In experiments on C (diamond, Fd-3m), the electron affinity is -1.3 eV (single crystal, hydrogen-terminated surface, not bare) and the ionisation energy is 6.02 eV (298 K, photoelectric threshold). According to G0W0@r2SCAN, with the vacuum from r2SCAN, a (311)-oriented surface of diamond (C) has an EA (G0W0) of 1.80 eV and a G0W0 ionization potential of the most stable surface of 7.56 eV.